α-aluminum(III) oxide, gold interstitial (Au_i), charge 0, spin 1/2, about C1 symmetry | PBEsol on HSE06 geometries (remark: this charge is never the stable one) | net unpaired spin on all aluminum atoms combined: 0.17 electrons | net unpaired spin on all gold atoms combined: 0.23 electrons | net unpaired spin on all oxygen atoms combined: 0.61 electrons
aluminium nitride, lithium–vacancy complex (Li_Al–V_N), charge +2, spin 1/2, about Cs symmetry | PBEsol on HSE06 geometries | net unpaired spin on all aluminum atoms combined: 0.02 electrons | net unpaired spin on all lithium atoms combined: 0.03 electrons | net unpaired spin on all nitrogen atoms combined: 0.95 electrons